According to r2SCAN+rVV10 + transition-state theory with a kT/h prefactor, a Si dangling bond (backed by three O) near the interface of SiO2 on Si(001) (model 4) (3.3 Å into the amorphous SiO2 from interface 1, total charge 0, reaction: Si• + H2 → Si-H + H) (remark: one path at one site in one model; the products have a lower arrangement; the same calculation in HSE06 missed its lab check) has a log10 k_r (s⁻¹, ZPE-corrected, T = 125 °C) of 10.9 and a log10 k_r (s⁻¹, ZPE-corrected, T = 400 °C) of 12.0.